DFT results

compound	symmetry	system	theory	density of states within about 0.4 eV of the Fermi level [states/eV per atom]	energy relative to the unstrained cell [meV/atom]	uniaxial stress, positive in tension [GPa]
Sc5Ge3	P63/mcm	+0.8% [1-100] uniaxial strain	HISS	0.398	0.833	1.663